DFT results

r²SCAN gives Ga1 N1 Sc2 in R-3m, no. 166 a number of 3d electrons per scandium atom in filled states of 1.6, an occupied Sc 3d band center relative to the Fermi level of -2.54 eV, a number of 4s electrons per gallium atom in filled states of 1.3, an occupied Ga 4s band center relative to the Fermi level of -5.80 eV, a number of 4p electrons per gallium atom in filled states of 2.3 and an occupied Ga 4p band center relative to the Fermi level of -2.01 eV.

r²SCAN gives Al3 C3 Cr4 Sc2 in C2/c, no. 15 a number of 2p electrons per carbon atom in filled states of 3.3 and an occupied C 2p band center relative to the Fermi level of -4.04 eV.

r2SCAN+rVV10 predicts that C9H8AgN5O3S2 in P21 has a number of 2p electrons per nitrogen atom in filled states of 3.1, an occupied N 2p band centre relative to the VBM of -4.86 eV, a number of 1s electrons per hydrogen atom in filled states of 0.6, an occupied H 1s band centre relative to the VBM of -6.23 eV, a number of 3p electrons per sulfur atom in filled states of 3.8 and an occupied S 3p band centre relative to the VBM of -3.25 eV.

r²SCAN predicts that Au4 Ga2 La1 Mg1 in R-3m, no. 166 has a number of 5d electrons per lanthanum atom in filled states of 2.1, an occupied La 5d band center relative to the Fermi level of -2.64 eV, a number of 4f electrons per lanthanum atom in filled states of 0.2, an occupied La 4f band center relative to the Fermi level of -2.26 eV, a number of 5d electrons per gold atom in filled states of 9.6 and an occupied Au 5d band center relative to the Fermi level of -5.02 eV.

r²SCAN gives Al3 Ca2 Pt1 in R-3m, no. 166 a number of 5d electrons per platinum atom in filled states of 9.2, an occupied Pt 5d band center relative to the Fermi level of -3.54 eV, a number of 3p electrons per aluminum atom in filled states of 2.7 and an occupied Al 3p band center relative to the Fermi level of -2.84 eV.

r2SCAN+rVV10 predicts that Ce1 P2 Rb3 Se8 in P21/c, no. 14 has a number of 4p electrons per selenium atom in filled states of 4.6 and an occupied Se 4p band centre relative to the VBM of -2.64 eV.

r²SCAN gives Sc2AgGa3 in P3m1 a number of 3d electrons per scandium atom in filled states of 1.9, an occupied Sc 3d band center relative to the Fermi level of -1.93 eV, a number of 4d electrons per silver atom in filled states of 9.6, an occupied Ag 4d band center relative to the Fermi level of -5.57 eV, a number of 4s electrons per gallium atom in filled states of 1.1 and an occupied Ga 4s band center relative to the Fermi level of -6.99 eV.

r2SCAN+U gives Ca2MnAlO6 in P21/c a number of 3d electrons per manganese atom in filled states of 4.8, an occupied Mn 3d band center relative to the Fermi level of -3.76 eV, a number of 3p electrons per aluminum atom in filled states of 0.6, an occupied Al 3p band center relative to the Fermi level of -4.09 eV, a number of 2p electrons per oxygen atom in filled states of 5.1 and an occupied O 2p band center relative to the Fermi level of -2.34 eV.

r²SCAN gives Al4 Au3 Si1 Y2 in P-4m2, no. 115 a number of 4d electrons per yttrium atom in filled states of 2.1, an occupied Y 4d band center relative to the Fermi level of -2.42 eV, a number of 5d electrons per gold atom in filled states of 9.5, an occupied Au 5d band center relative to the Fermi level of -5.87 eV, a number of 3p electrons per aluminum atom in filled states of 2.4 and an occupied Al 3p band center relative to the Fermi level of -3.70 eV.

r2SCAN+rVV10 predicts that Br4 Cs2 I2 Tc1 in I4/mmm, no. 139 has a number of 5p electrons per cesium atom in filled states of 6.0, an occupied Cs 5p band centre relative to the VBM of -7.08 eV, a number of 4d electrons per technetium atom in filled states of 5.4, an occupied Tc 4d band centre relative to the VBM of -2.86 eV, a number of 5p electrons per iodine atom in filled states of 5.4 and an occupied I 5p band centre relative to the VBM of -1.28 eV.

r²SCAN predicts that scheelite samarium orthovanadate has a number of 5d electrons per samarium atom in filled states of 1.1, an occupied Sm 5d band centre relative to the VBM of -2.94 eV, a number of 3d electrons per vanadium atom in filled states of 2.9, an occupied V 3d band centre relative to the VBM of -3.24 eV, a number of 2p electrons per oxygen atom in filled states of 4.8 and an occupied O 2p band centre relative to the VBM of -2.14 eV.

r2SCAN+U gives Cs2 K1 Np2 O7 in P-1, no. 2 a number of 5f electrons per neptunium atom in filled states of 3.6, an occupied Np 5f band centre relative to the VBM of -1.92 eV, a number of 2p electrons per oxygen atom in filled states of 4.7 and an occupied O 2p band centre relative to the VBM of -2.74 eV.